Task: estimate the r²SCAN+DMFT at 600 K with no U on the anions result for double perovskite lanthanum nickel manganite in No. 14 (double counting: following, bands: r2scan, kelvin: 600, wavelength: 633).
Answer: R(633 nm) from DMFT 19 %, DMFT-calculated linear absorption coefficient for 633 nm light 0.0 per μm, threshold energy hν for an absorption coefficient of 5 per μm (insulator, DMFT) 2.5 eV and α_sol (200 nm film, DMFT) 17 %

Task: estimate the r²SCAN+DMFT at 600 K with no U on the anions result for CuCrS2 (copper chromium disulfide) in No. 11 (double counting: following, bands: r2scan, kelvin: 600, wavelength: 633).
Answer: R(633 nm) from DMFT 38 %, DMFT-calculated linear absorption coefficient for 633 nm light 29.3 per μm, threshold energy hν for an absorption coefficient of 5 per μm (insulator, DMFT) 1.0 eV and fraction of incident solar energy absorbed by the 200 nm insulating layer in DMFT 85 %